Crystal & Space group & System & Theory & Remark & Result \\
\hline
W3MoS6Te2 & P-6m2 & neutral Te vacancy, 36-atom cell & rev-vdW-DF2 & - & mean outward shift of the defect site's first shell of neighbours -0.158 Å; largest shift of a host atom 0.195 Å \\
Hf5S5Se3Te2 & Cm & neutral Se-on-Te antisite (site 1 of 2), 30-atom cell & r2SCAN+D3(BJ) & - & mean outward shift of the defect site's first shell of neighbours -0.036 Å; largest shift of a host atom 0.041 Å \\
Mg₃InAlO₆ & R3m & neutral oxygen-site vacancy (V_O) (site 6 of 6), cell size N_atoms = 33 & r2SCAN & - & mean outward shift of the defect site's first shell of neighbours -0.049 Å; largest shift of a host atom 0.067 Å \\
Sc6RuBi2 & P-62m & neutral Ru-on-Bi antisite, 27-atom cell & r2SCAN & - & mean outward shift of the defect site's first shell of neighbours -0.243 Å; largest shift of a host atom 0.488 Å \\
TaPd₆Zn & P4/mmm & neutral antisite palladium on the tantalum sublattice (Pd_Ta), cell size N_atoms = 32 & r2SCAN & - & mean outward shift of the defect site's first shell of neighbours 0.034 Å; largest shift of a host atom 0.044 Å \\
CaZnAl & C2/m & neutral antisite zinc on the aluminum sublattice (Zn_Al), cell size N_atoms = 36 & r2SCAN & - & mean outward shift of the defect site's first shell of neighbours -0.009 Å; largest shift of a host atom 0.044 Å \\
LaInF₆ & Fm-3m & neutral antisite lanthanum on the indium sublattice (La_In), cell size N_atoms = 32 & r2SCAN & - & mean outward shift of the defect site's first shell of neighbours 0.139 Å; largest shift of a host atom 0.139 Å \\
Pu₂O₂S (plutonium(III) oxysulfide) & P-3m1 & neutral sulfur-site vacancy (V_S), cell size N_atoms = 30 & PBEsol & - & mean outward shift of the defect site's first shell of neighbours 0.085 Å; largest shift of a host atom 0.085 Å \\
Hg₄S₃Se & P3m1 & neutral antisite sulfur on the selenium sublattice (S_Se) (site 2 of 2), cell size N_atoms = 48 & PBEsol & - & mean outward shift of the defect site's first shell of neighbours -0.094 Å; largest shift of a host atom 0.107 Å \\
LaY₂InO & P4/mmm & neutral antisite lanthanum on the indium sublattice (La_In), cell size N_atoms = 30 & r2SCAN & - & mean outward shift of the defect site's first shell of neighbours 0.031 Å; largest shift of a host atom 0.247 Å \\
orthorhombic La₂CoO₄ & Cmce & neutral oxygen-site vacancy (V_O) (6-fold site), cell size N_atoms = 28 & r2SCAN & doubtful: a label or description may not fit the structure that was computed & mean outward shift of the defect site's first shell of neighbours -0.173 Å \\
Ga₃Al₃As₂Sb₄ & Pm & neutral antisite gallium on the antimony sublattice (Ga_Sb) (site 3 of 4), cell size N_atoms = 24 & r2SCAN & - & mean outward shift of the defect site's first shell of neighbours -0.119 Å; largest shift of a host atom 0.182 Å \\
Sc4AgZnGa2 & R-3m & neutral Sc-on-Ga antisite, 32-atom cell & r2SCAN & - & mean outward shift of the defect site's first shell of neighbours 0.110 Å; largest shift of a host atom 0.201 Å \\
Ca₄GaSb & P4/mmm & neutral calcium-site vacancy (V_Ca), cell size N_atoms = 24 & r2SCAN & - & mean outward shift of the defect site's first shell of neighbours -0.103 Å; largest shift of a host atom 0.293 Å \\
Y₃VPd₁₂ & P4/mmm & neutral yttrium-site vacancy (v_Y) (site 2 of 2), cell size N_atoms = 32 & r2SCAN & - & mean outward shift of the defect site's first shell of neighbours -0.061 Å; largest shift of a host atom 0.201 Å \\
Si₅C₇ & Pm & neutral carbon-site vacancy (V_C) (site 6 of 7), cell size N_atoms = 24 & r2SCAN & - & mean outward shift of the defect site's first shell of neighbours 0.191 Å; largest shift of a host atom 0.640 Å \\
Fe₄TiSi₃ & P4/mmm & neutral antisite silicon on the titanium sublattice (Si_Ti), cell size N_atoms = 32 & r2SCAN & - & mean outward shift of the defect site's first shell of neighbours -0.050 Å; largest shift of a host atom 0.050 Å \\
SrZrPd2 & P4/mmm & neutral Pd vacancy, 32-atom cell & r2SCAN & - & mean outward shift of the defect site's first shell of neighbours -0.040 Å; largest shift of a host atom 0.166 Å \\
Ir3PtGa4 & P4/mmm & neutral Ga vacancy (14-fold site), 32-atom cell & r2SCAN & - & mean outward shift of the defect site's first shell of neighbours -0.033 Å; largest shift of a host atom 0.125 Å \\
InAl₅P₂As₄ & P3m1 & neutral phosphorus-site vacancy (V_P) (site 2 of 2), cell size N_atoms = 48 & r2SCAN & - & mean outward shift of the defect site's first shell of neighbours -0.124 Å; largest shift of a host atom 0.507 Å \\
BaCuCrAs2 & I-4m2 & neutral Cr vacancy, 25-atom cell & r2SCAN & - & mean outward shift of the defect site's first shell of neighbours 0.027 Å; largest shift of a host atom 0.148 Å \\
Hf₃Zr₃C₂N₄ & P3m1 & neutral zirconium-site vacancy (V_Zr) (site 3 of 3), cell size N_atoms = 36 & r2SCAN & - & mean outward shift of the defect site's first shell of neighbours 0.107 Å; largest shift of a host atom 0.125 Å \\
In₃GaS₄ & Pm & neutral indium-site vacancy (V_In) (site 1 of 3), cell size N_atoms = 32 & PBEsol & - & mean outward shift of the defect site's first shell of neighbours 0.086 Å; largest shift of a host atom 0.360 Å \\
Ba₆PdAu₂Ag & R3 & neutral gold-site vacancy (V_Au) (next to 6 Ba and 1 Pd), cell size N_atoms = 30 & PBEsol & - & mean outward shift of the defect site's first shell of neighbours 0.052 Å; largest shift of a host atom 0.218 Å \\